Simulation summary

r²SCAN+rVV10 gives a bilayer of MoSSe (S-Mo-Se from the bottom) in AbA BaB stacking (registry given bottom first, anions in caps) (remark: not checked against measurements) a computed band gap of 0.9 eV. HSE06 predicts that La-Ta co-doped m-Hf0.5Zr0.5O2 (P21/c), 12.5 cat% La and 12.5 cat% Ta (fully relaxed Hf12Zr12La4Ta4O64 supercell, one special quasi-random structure) (remark: not checked against measurements) has a computed band gap (counting any defect levels) of 5.0 eV. HSE06 on r²SCAN+rVV10 geometries gives Mo-doped nonpolar orthorhombic ZrO2 (Pbcn) with 12.5% Mo and 6.25% compensating vacancies, both as fractions of the cation sites (fully relaxed Zr26Mo4O64 supercell, one special quasi-random structure) (remark: not checked against measurements) a computed band gap (counting any defect levels) of 3.3 eV. HSE06 on r²SCAN+rVV10 geometries gives polar orthorhombic (Pca21) HfO2 with Bi on 6.25% of the cation sites and compensating vacancies on 1.56% of the O sites (stress-free, one quasi-random Hf30Bi2O63 cell, uniform polarization reversal through the tetragonal structure) (remark: the tetragonal structure is distorted) a computed band gap (at the transition state) of 3.8 eV. r²SCAN+rVV10 gives layered hexagonal (held flat) AlN with Zn on 16.7% of the cation sites and Hf on 16.7% of the cation sites (stress-free, one quasi-random Al32Zn8Hf8N48 cell) (remark: the same calculation in HSE06 missed its lab check) a computed band gap (counting any defect levels) of 1.1 eV. PBEsol gives Ba-doped monoclinic HfO2 (P21/c) with Ba on 9.38% of cation sites and charge-compensating vacancies on 4.69% of O sites (fully relaxed Hf29Ba3O61 supercell, one special quasi-random structure) (remark: not checked against measurements) a computed band gap (counting any defect levels) of 3.4 eV. PBEsol gives ML α-In2Se3 (+4% equibiaxial strain, relaxation seeded with a polar structure, top/bottom metal coordination 6/4) (remark: not checked against measurements) a computed band gap of 0.6 eV. PBEsol gives wurtzite-type GaN with boron substituted on 16.7% of the cation sites ((0001) layer biaxially strained by -2%, one Ga40B8N48 quasirandom cell, no configurational averaging) (remark: the same calculation in HSE06 missed its lab check) a computed band gap (counting any defect levels) of 2.4 eV. rev-vdW-DF2 with spin-orbit coupling gives a 5-layer stack of BN in Ab Ba Cb Bc Cb stacking (sites lettered from the bottom, anions in capitals) (remark: not checked against measurements) a computed band gap of 4.2 eV. HSE06 on r²SCAN+rVV10 geometries gives polar orthorhombic (Pca21) ZrO2 with Ba on 9.38% of the cation sites and compensating vacancies on 4.69% of the O sites (cell relaxed to zero stress, single Zr29Ba3O61 SQS, all units switched together through Pbcm, oxygen penetrating the cation planes) (remark: the polar phase is strongly distorted; includes an atom's hop to another site) a computed band gap (at the transition state) of 5.0 eV. rev-vdW-DF2 gives a van der Waals stack of 4 MoS2 monolayers in the order AbA, BcB, CaC, BcB (registry given bottom first, anions in caps) (remark: not checked against measurements) a computed band gap of 1.0 eV. HSE06 on r²SCAN+rVV10 geometries gives wurtzite AlN co-doped with Ca (8.33% of cation sites) and Ti (8.33% of cation sites) ((0001) layer biaxially strained by +2%, one Al40Ca4Ti4N48 quasirandom cell, no configurational averaging) (remark: this method missed its lab check) a computed band gap (counting any defect levels) of 3.0 eV. LDA predicts that zinc blende GaN co-doped with 12.5% Ca and 12.5% Si on the cation sites (fully relaxed Ga36Ca6Si6N48 supercell, one special quasi-random structure) (remark: the same calculation in HSE06 missed its lab check) has a computed band gap (counting any defect levels) of 1.5 eV. LDA predicts that a parallel bilayer of WSe2 in AbA BcB stacking (sites lettered from the bottom, anions in capitals) (remark: not checked against measurements) has a computed band gap of 1.3 eV. r2SCAN predicts that Mg-Ta co-doped h-BN-like AlN (16.7% Mg, 8.33% Ta of cation sites), constrained to be planar (epitaxially strained to the (0001) plane of the wurtzite phase at +3% biaxial strain, single Al36Mg8Ta4N48 SQS) (remark: the same calculation in HSE06 missed its lab check) has a computed band gap (counting any defect levels) of 0.9 eV. HSE06 on r²SCAN+rVV10 geometries gives the 180° domain wall on the (10-10) plane in wurtzite SiC (IDB* zigzag inversion domain boundary, -2% biaxial strain perpendicular to the c axis) (remark: not checked against measurements; small changes of the gap are unreliable) a computed band gap (of a single domain, on the supercell's k-mesh) of 3.0 eV, a computed band gap (with the walls, on the supercell's k-mesh) of 3.1 eV, a valence band edge relative to a single domain's of -0.02 eV and a conduction band edge relative to a single domain's of 0.08 eV.